According to PET-MAD-S 1.6 (machine-learned potential), the S1 Se1 Sn1(110) surface (Imma, no. 74) (13.3 Å film) has a surface energy of 0.35 J/m².
According to rigid-ion Morse (force field), a (001)-oriented surface of TiSiO4 (titanium orthosilicate) (P2/c, no. 13) (4.5 Å film) (remark: doubtful) has a surface energy of 1.37 J/m².
According to DFT (PBE), the (100) surface of Ni3AuIn2 (I4mm) (7.8 Å film) (remark: doubtful: it includes the strain energy of another functional's geometry) has a surface energy of 1.02 J/m².
According to DFT (PBE), the D019 MgCd3(0001) surface (5.1 Å film) has a surface energy of 0.45 J/m².
At the DFT (r2SCAN) level, the Ge2 Hf1 Sn1(11-20) surface (R3m, no. 160) (17.4 Å film) (remark: doubtful: it includes the strain energy of another functional's geometry) shows a surface energy of -0.50 J/m².
At the DFT (PBE) level, the (110) surface of SrPdPtAs2 (P4/nmm) (4.4 Å film) (remark: doubtful: it includes the strain energy of another functional's geometry) shows a surface energy of 0.62 J/m².
At the DFT (r2SCAN) level, the (100) surface of MoRuGe2 (P21) (4.9 Å film) (remark: doubtful: it includes the strain energy of another functional's geometry) shows a surface energy of 1.73 J/m².
At the DFT (PBE) level, the (001) surface of Ti2NbN3 (Immm) (9.1 Å film) (remark: doubtful: it includes the strain energy of another functional's geometry) shows a surface energy of 2.48 J/m².
When Ni (Fm-3m) is measured, the mean surface energy is 1.9 J/m² (at high temperature, weighted wire creep). According to MEAM (force field), the (001) surface of Ni (Fm-3m) (5.3 Å film) has a surface energy of 1.94 J/m².
According to PET-OMat-S (machine-learned potential), the B1 In1 P2(11-20) surface (R3m, no. 160) (3.7 Å film) has a surface energy of 0.14 J/m².
According to DFT (PBE), the B20 manganese monosilicide(001) surface (9.0 Å film) has a surface energy of 2.05 J/m².
According to DFT (PBEsol), the 6H-zinc sulphide(10-10) surface (P6_3mc, no. 186) (4.3 Å film) (remark: doubtful: it includes the strain energy of another functional's geometry) has a surface energy of 0.89 J/m².
According to SevenNet-l3i5 (machine-learned potential), the Al1 Si2 Sr1 Zn1(11-20) surface (P3m1, no. 156) (8.3 Å film) has a surface energy of 0.84 J/m².
At the DFT (PBEsol) level, the Al3 Cu2 Ni1(10-10) surface (P-3m1, no. 164) (3.6 Å film) shows a surface energy of 1.70 J/m².
According to MACE-MPA-0 (machine-learned potential), the (100) surface of NaN3 (C2/m) (8.9 Å film) (remark: doubtful) has a surface energy of 0.28 J/m².
At the DFT-LDA level, the Pd1 Pt1 Te4(010) surface (P2_1/c, no. 14) (6.8 Å film) (remark: doubtful: it includes the strain energy of another functional's geometry) shows a surface energy of 0.56 J/m².
When Cu (fcc, Fm-3m) is measured, the mean surface energy is 1.75 J/m². According to DFT (PBE), the (111) surface of Cu (Fm-3m) (8.3 Å film) (remark: doubtful: it includes the strain energy of another functional's geometry) has a surface energy of 1.28 J/m².
According to r2SCAN+rVV10, the scheelite-type lead molybdate(001) surface (6.0 Å film) has a surface energy of 0.43 J/m².
According to MACE-MPA-0 (machine-learned potential), the Co1 Mn1 S2(11-20) surface (R-3m, no. 166) (5.3 Å film) has a surface energy of 0.53 J/m².
According to DFT-LDA, the Ru2 Sc1 Ta1(110) surface (Fm-3m, no. 225) (6.7 Å film) (remark: doubtful: it includes the strain energy of another functional's geometry) has a surface energy of 2.90 J/m².
At the DFT-LDA level, the Mo1 W2(10-10) surface (P-3m1, no. 164) (3.8 Å film) shows a surface energy of 3.73 J/m².
According to DFT (r2SCAN), the As2 In4 N1 P1(11-20) surface (R3m, no. 160) (4.1 Å film) (remark: doubtful: it includes the strain energy of another functional's geometry) has a surface energy of 0.38 J/m².
According to SevenNet-0 (machine-learned potential), the chalcopyrite zinc germanium phosphide(110) surface (3.9 Å film) has a surface energy of 0.49 J/m².
At the DFT (r2SCAN) level, the As2 Ga2 In3 P3(010) surface (Cm, no. 8) (8.3 Å film) (remark: doubtful: it includes the strain energy of another functional's geometry) shows a surface energy of 0.65 J/m².